Simulation summary

compound	symmetry	case	method	result
HfTi4Mn	C2/m	-2.4% biaxial strain in the (001) plane	r²SCAN	unit cell dimension a 9.363 Å; b 4.367 Å; c 5.544 Å; theoretical density 7.300 g/cm^3; mean nearest-neighbour distance 2.520 Å; minimum distance from Hf to its nearest neighbors 2.772 Å
InGeSb2	R-3m	-	PET-OMat-S (machine-learned potential)	volume 27 A^3/atom